First-principles data

- SbNO (Cc): r²SCAN V/N 20 Å³ per atom
- 8H-ZnS (P63mc), -3.6% biaxial strain in the (10-10) plane: r²SCAN total energy per atom referenced to zero strain 22.93 meV per atom, mean biaxial stress (tension positive) -5.310 GPa
- TaRe2MoP4 (P3m1, No. 156): GGA-PBEsol (remark: without LO-TO splitting) highest Γ-point phonon frequency 423 cm-1
- ScZnAlO4 (R3m), +2.4% uniaxial strain along [0001], other dimensions held: rVV10 total energy per atom referenced to zero strain 5.395 meV per atom, σ (uniaxial, tension positive) 6.570 GPa
- Mg8NiRh3 (C2/m, No. 12): SevenNet-l3i5 (machine-learned potential) transverse elastic wave velocity in the polycrystal 2.424 km/s, Debye temperature from elastic wave velocities 314.4 K
- YLaSi2 (Amm2, No. 38): HSE12 (remark: without LO-TO splitting) highest Γ-point phonon frequency 328 cm-1
- ordered NaSe0.5S0.5 (P63mc, No. 186): LDA (remark: doubtful) average ε_∞ 5.765, direction-averaged n(0) 2.401
- CaV2O6 (C2/m): HSE06 theoretical energy band gap 4.4 eV
- HfWTi2C4 (R3m, No. 160): vdW-DF3-opt1 formation energy -0.8 eV per atom
- Ir5Pt (Cmmm, No. 65), -1% biaxial strain in the (001) plane: GGA-PBEsol V/N 14 Å³ per atom
- eta-AuSn4 (Ccce), +3% uniaxial strain along [100]: r2SCAN+rVV10 theoretical energy band gap 0.0 eV
- WCoP (P-62m, No. 189): MACE-MPA-0 (machine-learned potential) V/N 12 Å³ per atom